DFT results

amorphous HfO2 sandwiched between TiN(001) electrodes with 5.2 additional O atoms/nm², Ti atom (bonded to 2 O at 1.74 to 1.86 Å and 2 N at 1.96 to 2.00 Å; 1.6 Å from the defect's centre; 1.0 Å outside the electrode's outer plane) at a Ti vacancy (in the electrode's outer plane) in a stack; LAK ΔSCF on r²SCAN geometries (remark: atoms' shifts narrowly missed their lab check; one small model of the interface; the stack has a lower, rebuilt form; atoms move off their sites); Ti 2p core-level shift relative to the same atom in the defect-free structure 0.22 eV